Calculated properties

compound	space group	system	theory	remark	result
SiHBr3* → SiHBr2* + Br* on the Si-terminated Mo5Si3(110) surface	-	-	optB88-vdW//rev-vdW-DF2	the same calculation in rev-vdW-DF2 missed its lab check	activation barrier from the adsorbed reactant 0.36 eV; energy of the transition state relative to the gas-phase reactant -0.27 eV
MeOH adsorbed on bare diamond(100), with symmetric dimers (2×1)	-	coverage 0.99 per nm², reacted: split into CH3O (on C) and H (on C), 1 O-H bond opened	r2SCAN+rVV10	this method missed its lab check; other products may be lower	reactive adsorption energy from the gas (negative if exothermic) -3.51 eV
clean (111) surface of aluminum	-	Cl atom (bonded to Mo) of intact adsorbed MoCl5, θ = 0.91 nm⁻²	PBEsol ΔSCF on r2SCAN+rVV10 geometries	its lab check passed, but had no case like this; may be in another magnetic state; a charge-transfer final state, so the main line may lie higher	core-level Cl 2p3/2 binding energy (from the Fermi level, calibrated to one measured line) 196.91 eV
α-cristobalite SiO2(101) at a single-silanol coverage of 4.9 groups/nm²	-	etch step (*NH)SiF2(CH3) + HF(g) + H2O(g) → *NH2 + H2O(g) + SiF3(CH3)(g) (HF breaking the last Si-N back bond, with H2O as the proton's relay), simulation box with 1.63 nm² in-plane area	r2SCAN+rVV10	-	change in the cell's outward dipole (after the step, with any gaseous product gone, from the surface before the step) -0.10 e Å
BN	F-43m	Co substitutional on B, charge +1, spin 1/2, about Cs symmetry, nucleus: B with 4 N at 1.55 to 1.56 Å, 2.64 Å from the atom with the most spin, mean of 2 alike	DD-PBE0 on HSE06 geometries	-	isotropic ¹¹B hyperfine coupling a 6.00 MHz; axial ¹¹B hyperfine coupling b (A∥ = a + 2b) 1.32 MHz; quadrupole coupling eQVzz/h of ¹¹B 0.42 MHz; net spin on the atom (in its Voronoi cell) 0.006 electrons
hydroxylated monoclinic ZrO2(-111), with 4.5 bridging OH per nm²	-	C atom (bonded to 2 H, C and Al, and to Zr of the surface) of intact adsorbed AlEt3, coverage 0.75 per nm²	HSE06 ΔSCF on r2SCAN+rVV10 geometries	not checked against measurements; a bond of the surface opens	core-level C 1s binding-energy shift (relative to C bonded to 2 H, C and Al in gaseous AlEt3) -1.20 eV
GaInZnO4	R3m	Fe substitutional on Ga, ordered configuration, charge state 0, spin S = 5/2, n_def = 1 × 10²⁰ cm⁻³	r2SCAN + T-matrix and Boltzmann transport	this method missed its lab check; leaves out scattering by the defect's spin or reorientation; the real, disordered material conducts heat much less well	mean phonon-defect scattering rate from the force-constant change alone (0.5 THz) 0.00073 ns⁻¹
rutile TiO2	P42/mnm	Rh substitutional on Ti, charge 0, spin 1/2, about C2h symmetry, nucleus: Ti with 6 O at 1.92 to 1.99 Å, 3.58 Å from the atom with the most spin, mean of 4 alike	hybrid DFT (HSE06)	-	net spin on the atom (in its Voronoi cell) 0.000 electrons
reaction SiH4* + F* → SiH3* + HF* on Si-terminated C54-TiSi2(111) precovered with 15.4 F per nm²	-	slab area 1.36 × 10⁻¹⁴ cm² per cell	rev-vdW-DF2	the layer has a lower arrangement that the search missed; the surface itself rearranges; the layer rearranges into a lower form than its reference; may include a further rebuilding of the surface; a lower path may have been missed	Si-H distance in the transition state (breaking bond) 1.89 Å; H-F distance in the transition state (forming bond) 1.18 Å; magnitude of the transition state's imaginary frequency (rigid slab) 767 cm-1; net Bader charge on the adsorbate in the transition state -0.17 e
Zr–O bond cleavage in Zr(OH)3-OZr(OH)3 (a cluster model of ZrO2) by H2O2 in aqueous solution with the reagent's O–O bond left intact	-	3 extra explicit H2O, [etchant] = 1 M, incoming ligand coordinates to the metal first	ωB97M-V/SMD//B3LYP-D4	this method missed its lab check; includes the metal's uptake of water; the metal may hold too few waters; forms with a further bridge, which can be much lower, were left out	electronic energy of the reactant complex relative to the separated reactants -136.5 kJ/mol; electronic energy of the first transition state relative to the separated reactants (Zr-O forms) -124.9 kJ/mol; electronic energy of the second transition state relative to the separated reactants (H transfer) -138.6 kJ/mol; electronic energy of the second intermediate relative to the separated reactants (with the bond whole and a new group other than water on the metal) -169.7 kJ/mol; electronic energy of the third transition state relative to the separated reactants (Zr-O forms, Zr-O breaks and H transfer) -116.4 kJ/mol
Ta2C	P-3m1	vacancy-assisted Ir migration, substitutional on the Ta site, paired with a Ta vacancy, chemical potentials limited by the elemental phases or spontaneous vacancy formation, competing compounds neglected	RPBE on r2SCAN geometries	the same calculation in r2SCAN missed its lab check; diffusion in real samples may be far faster	activation energy of diffusion with equilibrium vacancies (Ta-rich) 7.16 eV; activation energy of diffusion with equilibrium vacancies (C-rich) 6.17 eV
perovskite CaTiO3 with 1 La for Ca and 1 Sc for Ti in 8 formula units	-	one quasi-random cell, stress-free, space group P1, pseudocubic axes a ≤ b ≤ c	DFT (PBEsol)	the same calculation in r2SCAN+rVV10 missed its lab check; the perovskite cell's tilts and polarity may come from its cation order; functionals disagree on how polar it is; the cell is polar, so this may be a frozen ferroelectric's response	soft-mode frequency along a 53 cm-1; soft-mode frequency along b 53 cm-1; soft-mode frequency along c 103 cm-1; soft-mode share of the ionic permittivity along a 0.56; soft-mode share of the ionic permittivity along b 0.12; soft-mode share of the ionic permittivity along c 0.23